Computed values

Crystal & Symmetry & Method & Result \\
\hline
Sc₂Pt & Pnma, no. 62 & r2SCAN & ε_1 at 633 nm -0.21; imaginary part of the relative permittivity at 633 nm 19 \\
Ba₃Ga₂Sb₄ & C2/c, no. 15 & r2SCAN+rVV10 & C11 61.0 GPa; C12 16.7 GPa; C13 23.4 GPa; C22 84.1 GPa; C23 18.4 GPa; C33 56.0 GPa \\
Sc₃Hf₂Co₂ & C2/m, no. 12 & r2SCAN & G 41.2 GPa; modulus of elasticity 107 GPa; Poisson's ratio 0.30; density 7.53 g/cm³; bulk modulus 86.7 GPa; A_U 0.16 \\
W₃Fe₃C & Fd-3m, no. 227 & r2SCAN & ⟨q_Bader⟩(W) 0.67 e; ⟨q_Bader⟩(Fe) -0.07 e; ⟨q_Bader⟩(C) -1.79 e \\